With r2SCAN on HSE06 geometries, we obtain for a Ge atom occupying a Zr lattice site next to a La atom occupying a Zr lattice site in m-zirconium oxide (charge 0, spin 1/2, about C1 symmetry, nucleus: O with 3 Zr at 2.06 to 2.14 Å, 2.7 Å from the atom with the most spin) (remark: a lower, rearranged state exists) a quadrupole coupling eQVzz/h of ¹⁷O of -0.42 MHz and a net spin on the atom (in its Voronoi cell) of 0.025 electrons.
Calculations on a Ca atom occupying an Al lattice site next to a Mg atom occupying an Al lattice site in alpha-aluminium oxide (charge -1, spin 1/2, about C1 symmetry, nucleus: O with 4 Al at 1.86 to 1.98 Å, 4.93 Å from the atom with the most spin) with r2SCAN on HSE06 geometries yield a quadrupole coupling eQVzz/h of ¹⁷O of 2.14 MHz and a net spin on the atom (in its Voronoi cell) of 0.022 electrons.